- SrCaMgBiSb [No. 36]: PBEsol E_f -0.89 eV per atom
- ordered Ba0.5Sr0.5Cl2 [No. 166]: PBEsol m_h* (harmonic average over directions) 1.165 m_0, G_VRH 13.54 GPa, E_VRH 36.05 GPa, elastic constant C11 52.03 GPa, elastic constant C12 26.07 GPa, elastic constant C13 28.58 GPa
- Au3Cu5 [Cmmm]: EAM (force field) bulk modulus B 117 GPa
- NaScAg2Cl6 [R3], -0.75% biaxial strain in the (0001) plane: DD-RSH-CAM calculated E_g^dir 6.283 eV
- Ca3NF3 [No. 11]: GLLB-SC effective mass of electrons 0.56 m_0
- Sr2LuAsO6 [C2/m]: HSE06+BSE (remark: doubtful) binding energy of the lowest zero-momentum exciton 0.720 eV, index of refraction n at a wavelength of 589 nm accounting for electron-hole attraction 2.004
- Ba2ScFeO6 [No. 225]: HSE06 (remark: not the ground state) largest atomic spin magnetic moment 2.761 μ_B
- BaRh2Sn2 [No. 139]: SevenNet-l3i5 (machine-learned potential) frequency of the lowest Γ-point optical mode (negative values denote imaginary frequencies) 36.08 cm^-1